DFT results

Formula; Case; Theory; Remark; Imaginary wavenumber with the rest of the glass held still [cm-1]; Distance from the attacked Si to the leaving H [Å]; Distance from the attacked Si to the molecule's Br [Å]; Distance from the molecule's Br to the transferred H [Å]; Distance from the leaving H to the transferred H [Å]
Si36N22C28H54 model of a-SiCN:H at 39 at% H; reaction Si-H + HBr → Si-Br + H2 of one molecule with one Si-H bond, at one 1.49 Å bond picked for a low product, with the attacked Si bonded to 1 H and 3 N, and the leaving H to 1 Si, at the transition state; r²SCAN+rVV10; "the glass is a bond-switching model; other bonds change too"; 280; 2.32; 3.92; 2.19; 0.77